r2SCAN on r2SCAN+rVV10 geometries gives a C atom (bonded to 2 H and 2 C; one of 2 alike) of intact adsorbed Ru(EtCp)2 on monoclinic HfO$_2$(001) after fluorination, with 7.6 F atoms/nm² in bridge sites (θ = 0.95 nm⁻²) (remark: one of several forms of this termination; the surface is metastable, as it has a lower form) a C Bader charge (ground state) of 0.09 e, a Q$_{Bader}$ of C (final state, incl. core-hole charge) of -1.07 e and a gain in QTAIM electron population of the adsorbate due to the core hole (exaggerates the charge transfer) of 0.06. r2SCAN on r2SCAN+rVV10 geometries predicts that a C atom (in C11H10Co2O5; bonded to O and Co, and to Cu of the surface; C-O 1.16 Å, C-Co 1.76 Å, C-surface Cu 2.19 Å; one of 2 alike) of the adsorbed product of the step CCTBA → CO* + C11H10Co2O5* (CCTBA dissociates at its Co-C bond) on bare Cu(111) (coverage 1.14 per nm²) (remark: the product may have lower forms) has a C Bader charge (ground state) of 0.84 e, a Q$_{Bader}$ of C (final state, incl. core-hole charge) of 0.20 e and a gain in QTAIM electron population of the adsorbate due to the core hole (exaggerates the charge transfer) of 0.92.